DFT results

Al on the C site in β-silicon carbide (q = +3, spin moment 2 μB, Al relaxed off-site into an interstitial-vacancy-like configuration, defect density 1e20 cm⁻³, without phonon-carrier scattering) was studied in r2SCAN + T-matrix and Boltzmann transport (remark: this method missed its lab check on dopants that give free carriers; the defect's scattering is probably a little low; leaves out scattering by the defect's spin or reorientation), where its average phonon-defect scattering rate at 2 THz equals 1.0 ns⁻¹, its average phonon-defect scattering rate at 3 THz equals 7.6 ns⁻¹, its average phonon-defect scattering rate at 4 THz equals 54 ns⁻¹, its average phonon-defect scattering rate at 6 THz equals 300 ns⁻¹, its average phonon-defect scattering rate at 8 THz equals 210 ns⁻¹ and its average phonon-defect scattering rate at 12 THz equals 180 ns⁻¹.